Computed values

## Au2Cu (I4/mmm), (001) surface, 17.2 Å film
LDA results
remark: doubtful: it includes the strain energy of another functional's geometry
surface energy γ: 1.17 J/m2